Ag2 Ba1 Ga1 Ge1, slab cut parallel to the (100) plane, ~9 Å thick, indexed on the ordered crystal's axes, outermost Ag replaced by Zn
functional: AM05
remark: doubtful
density of states within about 0.2 eV of the Fermi energy: 0.540 states/eV per atom

Ru3 V2 Zr1(110) surface (P4/mmm, tetragonal), slab thickness = 4.2 Å
functional: PBEsol
density of states within about 0.2 eV of the Fermi energy: 0.844 states/eV per atom